Simulation summary

Compound; Method; Remark; Surface reaction energy ΔE, each adsorbate in its own cell [eV]
reaction MoH2(EtCp)2* → MoH2(EtCp)* + (EtCp)* on Mo(110); optB88-vdW//rev-vdW-DF2; this method puts whole depositions too far uphill; -0.46